Simulation summary

We ran r2SCAN on LuInF₄ [C2/c] and found that its enthalpy of formation is -3.48 eV per atom.

When Ni5Pb [Cmmm] is calculated with r2SCAN, the enthalpy of formation is 0.17 eV per atom.

When Sc₂GeS [I4̄2d] is calculated with PBEsol, the enthalpy of formation is -0.85 eV per atom.

We ran PBEsol+SOC on MoIr [P4/mmm] and found that its enthalpy of formation is -0.30 eV per atom.

We ran PBEsol on InGaSc₄N₆ [Cm] and found that its enthalpy of formation is -1.28 eV per atom.

We ran r2SCAN on Nb₄CoIr₃ [I4/mmm] and found that its enthalpy of formation is -0.41 eV per atom.

We ran PET-OMat-S (machine-learned potential) on VW₂ [C2/m] and found that its enthalpy of formation is -0.09 eV per atom.

We ran HSE06 on Ca2GaGe [Amm2] (remark: doubtful: it includes the strain energy of another functional's geometry) and found that its enthalpy of formation is -0.62 eV per atom.

We ran PBEsol on Sc₄Ga₂CN [P3̄m1] and found that its enthalpy of formation is -0.94 eV per atom.

We ran PBEsol+D3(BJ) on CaGa₂P₂O₇ [R32] (remark: doubtful: it includes the strain energy of another functional's geometry) and found that its enthalpy of formation is -2.10 eV per atom.

Experimentally, Au2Al (γ) has a formation enthalpy of -104.7 kJ/mol. We ran r2SCAN+SOC on Au₂Al [Cmc2₁] and found that its enthalpy of formation is -0.33 eV per atom.

When ZrSn₂S₄Se₂ [Cm] is calculated with rev-vdW-DF2, the enthalpy of formation is -0.79 eV per atom.

We ran r2SCAN on ZrTiS4 [Imma] and found that its enthalpy of formation is -1.65 eV per atom.

We ran PET-MAD-S 1.6 (machine-learned potential) on CaPd₂Sn [R3̄m] and found that its enthalpy of formation is -0.75 eV per atom.

When ordered Hf₀.₅Ti₁.₅C [Pm] is calculated with LDA, the enthalpy of formation is -0.69 eV per atom.

When CsBC [P6̄m2] is calculated with r2SCAN, the enthalpy of formation is 0.74 eV per atom.

We ran MACE-MPA-0 (machine-learned potential) on Ba5Mg [P-62m] and found that its enthalpy of formation is 0.08 eV per atom.

When Au5BiF8 [C2/m] is calculated with r2SCAN, the enthalpy of formation is -1.05 eV per atom.

We ran RPA@r2SCAN on ordered Sn₀.₃₇₅Si₀.₆₂₅ [I4̄2m] and found that its enthalpy of formation is 0.12 eV per atom.

When AuNiSb [F4̄3m] is calculated with MS1, the enthalpy of formation is -0.16 eV per atom.

We ran SCAN on Mg2Zn3CdSe2Te4 [C2] (remark: doubtful: it includes the strain energy of another functional's geometry) and found that its enthalpy of formation is -0.74 eV per atom.

When TiCr₅Se₆ [P3̄1m] is calculated with LDA (remark: doubtful: it includes the strain energy of another functional's geometry), the enthalpy of formation is -0.26 eV per atom.

We ran optB88-vdW on CsGeSbI6 [P312] (remark: doubtful: it includes the strain energy of another functional's geometry) and found that its enthalpy of formation is -0.93 eV per atom.

We ran r2SCAN on Pb3CdSTe3 [R3m] and found that its enthalpy of formation is -0.52 eV per atom.